Simulation summary

Q: What does r²SCAN give for rhombohedral Mo3OS3(10-11) (R-3)?
A: The adsorption energy of H by r2SCAN is -0.65 eV.

Task: estimate the r²SCAN result for cubic HfTa3C4(100) (Pm-3m).
Answer: adsorption energy of H by r2SCAN -0.06 eV

Task: estimate the r²SCAN result for monoclinic NiPt6Ga2(310) (C2/m) (slab: large).
Answer: adsorption energy of H by r2SCAN -0.55 eV, adsorption energy of O by r2SCAN 0.65 eV and adsorption energy of H less that of O by r2SCAN -1.20 eV

Q: What does r²SCAN give for monoclinic CuRu2Cl6(010) (Cm) (slab: large)?
A: The adsorption energy of H by r2SCAN is -0.43 eV, the adsorption energy of CO by r2SCAN is -2.63 eV and the adsorption energy of H less that of CO by r2SCAN is 2.20 eV.

Q: What does r²SCAN give for rhombohedral Zr4C3O2(0001) (R-3m) (slab: large)?
A: The adsorption energy of H by r2SCAN is -0.04 eV.

Q: What does r²SCAN give for the (100) surface of rock-salt TiN (Fm-3m) (slab: large)?
A: The adsorption energy of H by r2SCAN is 0.25 eV.

Task: estimate the r²SCAN result for the (11-20) surface of DyMo6Se8 (R-3).
Answer: adsorption energy of H by r2SCAN 0.24 eV

Task: estimate the r²SCAN result for tetragonal Cu4Ga3OsTe8(110) (P-4) (slab: large).
Answer: adsorption energy of H by r2SCAN -0.40 eV

Task: estimate the r²SCAN result for tetragonal Cu4Te2SeS(001) (I-42m) (slab: large).
Answer: adsorption energy of H by r2SCAN -0.10 eV

Q: What does r²SCAN give for tetragonal Ti12Mo4N15(001) (I4/mmm) (slab: large)?
A: The adsorption energy of H by r2SCAN is -0.57 eV, the adsorption energy of N by r2SCAN is -1.45 eV and the adsorption energy of H less that of N by r2SCAN is 0.88 eV.

Q: What does r²SCAN give for monoclinic Ni8Cu3ZnGa2Ge5(001) (Pm)?
A: The adsorption energy of H by r2SCAN is -0.55 eV, the adsorption energy of CH3 by r2SCAN is 0.56 eV and the adsorption energy of H less that of CH3 by r2SCAN is -1.11 eV.

Q: What does r²SCAN give for trigonal NiPt2(0001) (P-3m1) (slab: large)?
A: The adsorption energy of H by r2SCAN is -0.07 eV, the adsorption energy of OOH by r2SCAN is 4.21 eV and the adsorption energy of H less that of OOH by r2SCAN is -4.27 eV.